Compound	Case	Theory	Remark	Result
hydroxylated monoclinic HfO2(001) with 7.6 bridging OH/nm²	reaction O-H* + O-HfCl3* → (O)2HfCl2* + HCl (later ligand exchange; following O-H* + HfCl4 → O-HfCl3* + HCl; the grafted Hf is bonded to two O and one OH of the surface; one surface proton has also moved), in-plane supercell area 1.06 nm²	r2SCAN+rVV10	may be largely strain	length of the new Hf-O bond in the product 2.10 Å
α-cristobalite SiO2(101) with 4.9 single silanols per nm²	reaction Ta-O-H* + Hf(NMe2)4 → Ta-O-Hf(NMe2)3* + HNMe2 (next cycle's ligand exchange; following O-H* + TaCl5 → O-TaCl4* + HCl and then O-TaCl4* + H2O → O-TaCl3(OH)* + HCl and then O-TaCl3(OH)* + H2O → O-TaCl2(OH)2* + HCl and then O-TaCl2(OH)2* + H2O → O-TaCl(OH)3* + HCl and then O-TaCl(OH)3* + H2O → O-Ta(OH)4* + HCl; the grafted Ta is bonded to one O and one OH of the surface), 1.63 nm² cell	r2SCAN+rVV10	-	length of the new Hf-O bond in the product 2.02 Å
a-Ta2O5 (4.7 OH/nm²)	reaction HfCp(NMe2)3 → Hf(C5H5)(NMe2)2* + NMe2* (HfCp(NMe2)3 = (cyclopentadienyl)tris(dimethylamido)hafnium), in-plane cell area 1.27 nm²	r2SCAN+rVV10	one patch of a glass that a learned potential made; the slab has a lower form	length of the new Hf-O bond in the product 2.06 Å; length of the new N-Ta bond in the product 1.98 Å
amorphous WO3 with 4.1 OH per nm² (a model of tungsten's native oxide)	reaction O-H* + HfCp2Me2 → O-Hf(C5H5)2Me* + CH4 (HfCp2Me2 = bis(cyclopentadienyl)dimethylhafnium), 1.46 nm² cell	r2SCAN+rVV10	one patch of a glass that a learned potential made	length of the new Hf-O bond in the product 2.06 Å
a-Al2O3 (7.2 OH/nm²)	reaction O-H* + HfCp2Me2 → O-Hf(C5H5)2Me* + CH4 (HfCp2Me2 = bis(cyclopentadienyl)dimethylhafnium), in-plane cell area 1.11 nm²	r2SCAN+rVV10	one patch of a glass that a learned potential made; the slab has a lower form	length of the new Hf-O bond in the product 1.91 Å
bare β-Ga2O3(010)	reaction Hf(NMe2)4 → Hf(NMe2)3* + NMe2* (dissociative adsorption), in-plane supercell area 1.37 nm²	r2SCAN+rVV10	-	length of the new Hf-O bond in the product 1.89 Å; length of the new N-Ga bond in the product 2.01 Å